DFT results

When filled β-Mn-type Mo3Pt2N is calculated with DFT-r2SCAN, the magnetic moment per atom is 0.00 μB/atom.
When Cs2NaYH6 [Fm-3m, no. 225] is calculated with DFT-HSE06, the volume is 20.0 Å^3/atom.
When ThVB2 [Pnma] is calculated with DFT-r2SCAN, the density is 8.95 g cm⁻³, the energy above the lowest-energy combination of other phases is 268 meV/atom, the cohesive energy (E_coh) is 6.14 eV atom⁻¹ and the density of states at the Fermi level is 0.27 per eV per atom.
When Na3AuO2 [Ibam] is calculated with DFT-r2SCAN, the magnetic moment per atom is 0.00 μB/atom.
When TaNiIn [F-43m, no. 216] is calculated with DFT-HSE06, the calculated bandgap is 0.36 eV.
We ran r²SCAN+U on Mg3Ge2Nb2O12 [P-1] and found that its magnetic moment per atom is 0.00 μB/atom.
When NiGa2(110) [Fm-3m, no. 225] (nonmagnetic calculation) is calculated with DFT-r2SCAN, the surface energy γ is 1.33 J m⁻².
When ZnUO4 [Cmmm, no. 65] is calculated with r²SCANh, the calculated min. direct gap is 3.22 eV and the density is 8.18 g cm⁻³.